First-principles data

PET-OMat-S (machine-learned potential) gives NpSi3 in P4/mmm (biaxial ε_∥ = +0.8%, (001) plane) an energy relative to the unstrained cell of 1.147 meV/atom and a mean in-plane stress, positive in tension of 1.419 GPa.